When bis(ethylcyclopentadienyl)ruthenium adsorbed on a full inhibitor layer of acetic acid (bound by AcOH + OH* → C2H3O2* + H2O; 5.6 per nm²) on native copper oxide modeled as Cu2O(100) with 5.6 bridging OH nm⁻² (1.43 nm² cell) is calculated with optB88-vdW//r2SCAN+rVV10 (remark: not checked against measurements), the molecular adsorption energy, E(surface + molecule) − E(surface) − E(molecule) is -0.81 eV. We ran binary-encounter-Bethe (BEB) theory on Hartree-Fock orbitals with an ωB97M-V threshold on gaseous MoOF3 (name: trifluorooxomolybdenum) (remark: not checked against measurements; Hartree-Fock's electronic state may differ from DFT's) and found that its total EI cross section (70 eV) is 6.74 Å², its total EI cross section (100 eV) is 7.34 Å², its total EI cross section (200 eV) is 6.86 Å², its total EI cross section (500 eV) is 4.59 Å² and its total EI cross section (1000 eV) is 2.93 Å². When one He atom in amorphous GeS2 (at one cell's bottleneck, centred 2.38 Å from the nearest atom of the undisturbed glass, closest contact He to S 2.63 Å) is calculated with r2SCAN on r2SCAN+rVV10 geometries (remark: not checked against measurements; a learned potential made the glass; a lower path may be missing), the permeation barrier (highest point on the lowest-barrier path through the glass, relative to the free gas) is 0.25 eV and the bottleneck energy of the easiest diffusion path through the glass, relative to the most stable site is 0.21 eV. When single Hf atom on freestanding monolayer h-BN with one B vacancy is calculated with HSE06+rVV10 on r2SCAN+rVV10 geometries (remark: not checked against measurements; leaving the opening costs more), the permeation barrier across the sheet, referenced to the landing site is 2.27 eV. We ran HSE06 on W incorporated on the Hf sublattice (W_{Hf}) in monoclinic hafnium dioxide [P2_1/c, no. 14] (with the pure elements as reservoirs) (remark: a hybrid suits this metal reservoir poorly; not checked against measurements) and found that its ΔHf (EF = E_VBM + Eg/2) is 5.57 eV, its stable charge state q at midgap EF is 1 e, its energy of formation for net charge +2 with the electron chemical potential at the VBM is -0.08 eV, its energy of formation for net charge +1 with the electron chemical potential at the VBM is 2.73 eV, its energy of formation for net charge 0 with the electron chemical potential at the VBM is 6.19 eV and its energy of formation for net charge -1 with the electron chemical potential at the VBM is 11.44 eV. We ran HSE06-D3(BJ)//r2SCAN+rVV10 with a ωB97M-V cluster correction on the etch step (*Si)2Si(OH)2 + H2O(g) + NH3(g) → (*Si)Si(OH)3 + *SiH + NH3(g) (H2O breaking the Si-Si back bond, with NH3 as the proton's relay; once the site has reacted with 1 H2O) on Si(111) terminated with one H per outermost Si atom (1.15 nm² cell) (remark: not checked against measurements) and found that its coadsorption energy of the two molecules before reaction (negative = bound) is -0.92 eV, its ΔE (separated reactants → separated products) is -0.87 eV, its ΔE from separated reactants to adsorbed products, prior to desorption is -1.39 eV and its E_des of the gaseous product is 0.52 eV. When the gas-phase dissociative electron attachment e⁻ + Co(acac)2 → Co(acac)⁻ + acac (acac: acetylacetonato) is calculated with PBE0-D3(BJ)//ωB97X-D3(BJ) (remark: not checked against measurements), the 0 K thermochemical threshold energy is 4.14 eV. When the reaction O-Ta(NtBu)(NEt2)2* + H2O → O-Ta(NtBu)(NEt2)(OH)* + HNEt2 (co-reactant's ligand exchange; following O-H* + Ta(NtBu)(NEt2)3 → O-Ta(NtBu)(NEt2)2* + HNEt2; the grafted Ta is bonded to two O of the surface) on a-InGaZnO4 with 6.9 OH/nm² (1.16 nm² cell) is calculated with transition-state theory on HSE06-D3(BJ)//r2SCAN+rVV10 (remark: r2SCAN+rVV10 missed its lab check on barriers; a higher saddle may lie on the way; one patch of a glass that a learned potential made; the reference surface relaxed to a lower form), the log10 of the surface reaction rate constant in s⁻¹, starting from the adsorbed state, at 400 °C is 6.4. We ran rev-vdW-DF2 on the dissociation of adsorbed RuO3 into adsorbed RuO2 and O on Ru(10-11) (remark: this method missed its lab check) and found that its intrinsic activation energy of the surface step, from the adsorbed reactant is 0.12 eV and its apparent activation energy relative to the gas-phase reactant is -5.56 eV. When bulk InAs (F-43m) in which 1.56% of the indium sites are occupied by cadmium (impurity density 2.8×10²⁰ cm⁻³) (periodic array of neutral dopants, at the undoped r2SCAN+rVV10 lattice, no spin-orbit coupling) is calculated with TASK on r2SCAN geometries (remark: not checked against measurements), the number of mobile holes per impurity atom is 1. We ran r2SCAN-D4/SMD//B3LYP-D4 on water attack on cluster-modeled In2O3 (InF2(H2O)-OIn(OH)2(H2O)) with In-O bond rupture in aqueous solution (3 further explicit waters, in pure water, hydrolysis) (remark: this method missed its lab check; the change with temperature is unreliable; the metal has fewer neighbors than in many solids, so may react far more easily than its film; the metal may hold too few waters; ωB97M-V's barriers on metals are below measured ones; forms with a further bridge, which can be much lower, were left out) and found that its log10 k (Eyring, per bond, k in s⁻¹, 80 °C, pure water) is 5.8 and its log10 k (Eyring, per bond, k in s⁻¹, 160 °C, pure water) is 7.0. We ran rev-vdW-DF2 on Rh(acac)(CO)2 adsorbed on Rh(111) precovered with 1.3 acac per nm² (1.57 nm² cell, acac: acetylacetonate) and found that its longest Rh-C bond length in the adsorbate is 2.03 angstrom. When the dissociation of adsorbed CH2C(O)O into adsorbed CH2CO and O on Cu(111) is calculated with optB88-vdW//rev-vdW-DF2 (remark: the same calculation in rev-vdW-DF2 missed its lab check; the top lies below the separated reactants or products), the intrinsic activation energy of the surface step, from the adsorbed reactant is 0.86 eV. We ran PBEsol (partly with r2SCAN force constants) + T-matrix and Boltzmann transport on Y on C's site in C [Fd-3m] (neutral, 1 unpaired electron, 1e20 defects/cm³) (remark: the same calculation in r2SCAN missed its lab check; leaves out scattering by the defect's spin or reorientation; from a small supercell, whose images affect the defect strongly; rough, as an atom is too loosely held to be harmonic; rough, as its distortion may be an artifact of one k-point) and found that its lattice contribution to thermal conductivity at 300 K including boundary scattering with Lb = 20 nm is 59.4 W/(m·K), its lattice contribution to thermal conductivity at 300 K including boundary scattering with Lb = 100 nm is 145 W/(m·K) and its lattice contribution to thermal conductivity at 300 K including boundary scattering with Lb = 1000 nm is 243 W/(m·K). We ran LAK on r2SCAN geometries on an O atom (bonded to 4 In; 3.49 Å from the defect) at an O vacancy (charge 0; the missing O was bonded to 3 In and 1 Ga; nearest metals Ga at 1.6 Å, In at 1.9 Å, In at 2.4 Å, In at 2.5 Å and In at 3.7 Å) in amorphous In-Ga mixed oxide with a molar In-to-Ga ratio of 3:1 (remark: such values missed their lab check; a learned potential made the glass) and found that its electric quadrupole coupling constant C_Q of the O-17 nucleus is 1.66 MHz. We ran PBEsol on wurtzite AlN with compensating vacancies on 2.08% of the cation sites and compensating vacancies on 2.08% of the N sites (stress-free, Al47N47 cell, uniform polarization reversal through the layered hexagonal structure) (remark: the same calculation in r2SCAN+rVV10 missed its lab check; real films switch at far lower fields) and found that its Ec,int from the path's maximum slope, forward direction is 23.9 MV/cm and its ideal coercive field from the steepest point of the switching energy profile, backward is 23.9 MV/cm.